DFT results

LC-ωPBE-D3(BJ)/SMD//B3LYP-D4 predicts that aqueous Zr-O scission with H3PO4 as the etching species (Zr(OH)3-OZr(OH)3 cluster for ZrO2) (plus 3 explicit H2O, etchant conc. 1 M, route beginning with attachment of the incoming group to the metal) (remark: this method missed its lab check; the change with temperature is unreliable; the metal has fewer neighbors than in many solids, so may react far more easily than its film; the metal may hold too few waters; ωB97M-V's barriers on metals are below measured ones; forms with a further bridge, which can be much lower, were left out) has a log₁₀(k_TST/s⁻¹) per bond (80 °C, [etchant] = 1 M) of 2.4 and a log₁₀(k_TST/s⁻¹) per bond (160 °C, [etchant] = 1 M) of 3.9.
r²SCAN gives an H atom (neighbours Zn at 1.63 Å (which has 3 O), Zn at 1.67 Å (3 O); nearest O at 2.76 and 2.80 Å) at an O vacancy holding one H (charge +1; as H on metal; the missing O was bonded to 4 Zn; nearest metals Zn at 1.7 Å, Zn at 2.1 Å, Zn at 2.7 Å, Zn at 2.7 Å and Ga at 3.2 Å) in amorphous Ga-Zn mixed oxide with a molar Ga-to-Zn ratio of 1:5 (remark: such values missed their lab check, which had only other elements; a learned potential made the glass) a ²H C_Q of 0.051 MHz and an asymmetry ηQ of the quadrupole coupling tensor of 0.85.
scalar-relativistic LDA gives an isolated neutral B–Fe atom pair (lowest state found, E(AB) − E(A) − E(B)) (remark: not checked against measurements) a V(r = 0.8 Å) of 44.69 eV, a V(r = 0.9 Å) of 23.72 eV, a V(r = 1 Å) of 11.54 eV, a V(r = 1.1 Å) of 4.554 eV, a V(r = 1.2 Å) of 0.441 eV and a V(r = 1.3 Å) of -1.961 eV.
r²SCAN gives TiN in Fm-3m, No. 225 (under [100] uniaxial tensile stress) (remark: not checked against measurements; in r2SCAN an instability sets in before the peak) a nominal tensile strain at the stress maximum of 15 %.